Calculated properties

Task: estimate the HSE06+D3(BJ) result for orthorhombic YAt3 (space group Cmcm).
Answer: theoretical band gap 1.86 eV

Q: What does HSE06 give for tetragonal CaAuHg3 (space group I4mm) (lattice parameters set to CaAuZn3 values)?
A: The density of states within about 0.2 eV of the Fermi energy is 0.332 states/eV per atom.

Q: What does r²SCAN give for monoclinic RuNiSi2 (space group Cm)?
A: The a-axis length is 8.343 angstrom, the unit cell dimension b is 2.925 angstrom, the unit cell dimension c is 4.073 angstrom, the D_calc is 7.483 g/cc, the avg. NN distance r_NN is 2.381 angstrom and the lattice parameter β (conventional cell) is 105.4 deg.

Q: What does PBEsol give for trigonal HfTi2SnC4 (space group P3m1)?
A: The formation energy from the elements is 0.02 eV per atom.